Computed values

- clean Si(111)-2×2 with adatoms, band of the symmetric Si-H stretch of SiH2 bonded to Cl and Si (one mode per cell) at the reacting site after the step SiH2Cl2(g) → SiH2Cl* + Cl* (at an adatom and the nearest rest atom (bare Si and bare Si)), supercell cross-section 1.5 nm²: r2SCAN+rVV10 (remark: the product may have lower forms) mean length of the stretching bonds 1.483 Å, Cartesian force constant between the bond's two atoms (along the bond) 16.8 eV/Å²